Calculated properties

An O atom (bonded to 3 Ga; to 2 Ga and 1 Zn without the defect; 2.82 Å from the defect) at interstitial H (charge +1; as a hydroxyl; nearest metals Ga at 2.3 Å, In at 2.4 Å, Ga at 2.5 Å, Ga at 2.8 Å and In at 3.0 Å) in amorphous In-Ga-Zn oxide (In:Ga:Zn = 2:1:1) was studied in r²SCAN (remark: not checked against measurements; a learned potential made the glass; without the cell's charged background, about 0.2 eV higher per unit of positive charge; with the core hole its sign may differ), where its O 1s binding energy shift in the initial-state approximation, relative to the O mean in the pristine film equals 0.52 eV and its O 1s BE shift (initial state only, same atom, defective minus pristine) equals -0.06 eV. Within harmonic transition-state theory on optB88-vdW//rev-vdW-DF2, the reaction Ta(CH3)3Cl2* + SiCl3* → Ta(CH3)3Cl* + SiCl4* on Si-terminated TaSi2(10-12) (remark: the same calculation in rev-vdW-DF2 missed its lab check on barriers) is found to have a log10(k$_f$/s⁻¹) at 200 °C, per site at unit coverages of -4.4, a log10(k$_f$/s⁻¹) at 300 °C, per site at unit coverages of -1.3, a log10(k$_f$/s⁻¹) at 400 °C, per site at unit coverages of 0.8 and a log10 k$_b$ (s⁻¹ per site, unit coverages) at 300 °C of 3.6. gaseous MoCl2(NH2) (name: amidodichloromolybdenum) was studied in binary-encounter-Bethe (BEB) theory on Hartree-Fock orbitals with an ωB97M-V threshold (remark: not checked against measurements; Hartree-Fock's electronic state may differ from DFT's), where its total EI cross section (10 eV) equals 0.0987 Å², its total EI cross section (12 eV) equals 0.343 Å², its total EI cross section (15 eV) equals 1.87 Å², its total EI cross section (20 eV) equals 5.02 Å², its total EI cross section (30 eV) equals 9.12 Å² and its total EI cross section (50 eV) equals 12.4 Å². Within r²SCAN-D4//ωB97X-D3(BJ), dissociative electron attachment to gas-phase Ga(SiH$_3$)$_3$ forming SiH$_3$⁻ and Ga(SiH$_3$)$_2$ (remark: not checked against measurements) is found to have a minimum energy thermochemically required for the reaction at 0 K of 1.39 eV. Within r²SCAN, an O atom (bonded to 3 In; 3.43 Å from the defect) at interstitial H (charge -1; as a hydroxyl; nearest metals In at 2.7 Å, In at 2.7 Å, In at 2.9 Å, In at 3.1 Å and Zn at 3.1 Å) in a-InZnO (In:Zn = 1:1) (remark: such values missed their lab check; a learned potential made the glass; it may ionize in a larger cell; metals trap two of the electrons, and in HSE06 such forms are almost never as stable as charge +1; includes a lasting rearrangement of the glass) is found to have a nuclear quadrupole coupling constant C_Q of ¹⁷O of 5.31 MHz and a quadrupolar asymmetry parameter η$_Q$ of 0.20. silica (P3$_1$21, trigonal) (α-quartz structure, in uniaxial strain normal to (10-10), lateral lattice held) was studied in r²SCAN, where its minimum acoustic wave modulus ρv_min² (36% strain in tension) equals 12.8 GPa. An In atom (bonded to 5 O; to 6 O without the defect; 2.47 Å from the defect) at an O vacancy (charge 0; the missing O was bonded to 1 In, 1 Ga and 1 Zn; nearest metals Zn at 1.5 Å, Ga at 1.6 Å, In at 2.5 Å, Ga at 3.1 Å and Ga at 3.1 Å) in a-InGaZnO (In:Ga:Zn = 1:3:2) was studied in HSE06 on r²SCAN geometries (remark: such values missed their lab check, which had only other elements; a learned potential made the glass), where its QCC C_Q for In-115 equals -191 MHz. The nearest metal to an H on metal at an O vacancy holding one H (charge +1) in amorphous InGaZnO4 of low density (5.53 g/cm³) was studied in LAK ΔSCF on r²SCAN geometries (remark: not checked against measurements; a learned potential made the glass; without the cell's charged background, about 0.2 eV higher per unit of positive charge; some sites include a lasting rearrangement of the glass), where its average Ga 2p chemical shift at 14 gallium sites from the mean gallium binding energy in the defect-free film equals 0.21 eV, its min. ΔBE(Ga 2p) (14 Ga sites, vs. mean Ga BE of the defect-free film) equals -0.39 eV, its Ga 2p chemical shift with respect to the average Ga 2p binding energy in the defect-free film, highest of 14 sites where that atom is gallium equals 0.87 eV, its average Ga 2p binding energy of the 11 sites bonded to 3 O and 1 H minus the average for Ga in the defect-free film equals 0.22 eV, its average Ga 2p binding energy of the 3 sites bonded to 4 O and 1 H minus the average for Ga in the defect-free film equals 0.19 eV and its average Zn 2p chemical shift at 4 zinc sites from the mean zinc binding energy in the defect-free film equals 0.64 eV.